First-principles data

HSE06 run on Rb2CaMgF6 (space group Fm-3m), at 4.5 GPa finished: calculated band gap = 9.6 eV
LC-ωPBE run on CaPbTi2O6 (space group Amm2) finished: calculated band gap = 8.7 eV
HSE06 run on CaS3 (calcium trisulfide) (space group Aea2), biaxially strained by -2.25% in the (001) plane finished: calculated band gap = 2.0 eV
HSE06 run on BaCdIn3 (space group I-4m2), +1% [100] uniaxial strain finished: calculated band gap = 0.0 eV